[r2SCAN meta-GGA] GaIn2P3 [I-4m2]: calculated VBM–CBM gap = 1.22 eV
[DFT-LDA] CuCdAlS3 [Cm]: calculated VBM–CBM gap = 0.56 eV